Computed values

| Formula | Space group | Case | Method | Remark | Result |
|---|---|---|---|---|---|
| Pt2Te | P6_3/mmc | - | DFT (r2SCAN) | - | a 3.912 Å; lattice parameter c 8.850 Å; ρ_calc 14.66 g/cm^3; average nearest-neighbor distance 2.692 Å; smallest interatomic separation 2.692 Å |
| In2AlAs3 | Imm2 | - | PET-OMat-S (machine-learned potential) | - | average volume per atom 27.4 Å^3/atom |
| ordered Ba0.5Sr0.25Ca0.25TiO3 | I4mm | - | vdW-DF-cx | doubtful: it includes the strain energy of another functional's geometry | E_f -3.49 eV/atom |
| AuAlS2 | Ibam | mercury replacing aluminum, sublattice concentration 1/8 | HSE06+D3(BJ) | doubtful: it includes the strain energy of another functional's geometry | substitution energy E_sub 3.56 eV |
| WRu3CoSi5 | P4mm | copper replacing ruthenium (next to 1 Co, 4 Ru, 8 Si and 1 W), sublattice concentration 1/12 | hybrid DFT (HSE06) | - | density of electronic states g(E) within roughly 0.4 eV on either side of the Fermi level 0.325 states/eV per atom |
| MoSi2 (molybdenum disilicide) | - | (101) thin film, thickness of about 12 Å, with substitution of the outermost Si by As | hybrid DFT (HSE06) | - | density of electronic states g(E) within roughly 0.2 eV on either side of the Fermi level 0.125 states/eV per atom |
| SrMgPd4Sn2 | R-3m | (11-20) face, 11.3 Å thick | DFT (PBEsol) | - | vacuum work function 3.99 eV |
| CaAg2TeSe4 | Imma | - | DFT (r2SCAN) | - | calculated VBM–CBM gap 0.00 eV |
| La3Mn2N5 | Immm | (010) face, 7.5 Å thick | DFT (r2SCAN) | not the ground state | total magnetic moment per atom 0.53 Bohr magnetons per atom |
| WCo3Al2 | P4/mmm | (101) face, 10.5 Å thick | DFT (r2SCAN) | doubtful | density of electronic states g(E) within roughly 0.2 eV on either side of the Fermi level 0.429 states/eV per atom; spin polarization P close to the Fermi level 18.48 %; maximum spin magnetic moment on a single atom 1.428 μ_B |
| Ca4GeSe5 | I4 | neutral interstitial fluorine atom, 30-atom supercell, elemental reference states | hybrid DFT (HSE06) | doubtful: it includes the strain energy of another functional's geometry | E_form -2.34 eV |
| Pt3Ni2Au | P4/mmm | (110) surface, 3.9 Å film | DFT (PBEsol) | - | vacuum work function 5.58 eV |